ScAgS2 (P3m1) | PBEsol | lowest ω_opt(Γ) (< 0 if imaginary): 60.42 cm^-1 | direction-averaged optical dielectric constant: 8.920 | static refractive index n(0) averaged over directions: 2.987 | signed birefringence (nε − nω): 0.093
ZrFe2Ga (Fm-3m), on the lattice of TiFe2Ga | LDA (remark: doubtful: a control may not isolate what it is meant to, or may not be quite as described) | density of electronic states g(E) within roughly 0.2 eV on either side of the Fermi level: 1.119 states/eV per atom | mean Fermi velocity ⟨vF⟩: 2.122 10⁵ m/s | spin polarization ratio near the Fermi energy: -48.88 % | largest local magnetic moment (spin contribution): 0.352 μB